Simulation summary

| formula | case | method | remark | result |
|---|---|---|---|---|
| zinc-blende SiGe | P-F pair (P_Ge–F_i), ordered alloy, charge state 0 | r2SCAN | such values missed their lab check; one k-point can split like atoms by about 0.3 eV; the frozen core may make Si's shifts 10 to 20% too large | Si 2p XPS binding energy shift from the pristine host (initial-state approximation, one atom 0.5 Å away from the defect center) 0.51 eV; initial-state Si 2p core-level shift (CLS) in binding energy vs. pristine bulk, mean over 3 atoms 3.8 Å from the defect centre 0.47 eV; initial-state Si 2p core-level shift (CLS) in binding energy vs. pristine bulk, mean over 3 atoms 4.0 Å from the defect centre -0.08 eV |
| Si | Bi-Si pair (Bi_Si–Si_i), charge state +1 | r2SCAN | such values missed their lab check; one k-point can split like atoms by about 0.3 eV; the frozen core may make Si's shifts 10 to 20% too large | Si 2p XPS binding energy shift from the pristine host (initial-state approximation, one atom 1.2 Å away from the defect center) 0.93 eV; Si 2p XPS binding energy shift from the pristine host (initial-state approximation, one atom 1.8 Å away from the defect center) 0.54 eV; Si 2p XPS binding energy shift from the pristine host (initial-state approximation, one atom 2.5 Å away from the defect center) 0.77 eV; Si 2p XPS binding energy shift from the pristine host (initial-state approximation, one atom 2.6 Å away from the defect center) 0.75 eV; Si 2p XPS binding energy shift from the pristine host (initial-state approximation, one atom 2.9 Å away from the defect center) 0.24 eV; initial-state ΔBE(Si 2p) w.r.t. perfect crystal (one atom at r = 3.6 Å from defect center, 3rd highest value of 3 site types at this r) 0.45 eV |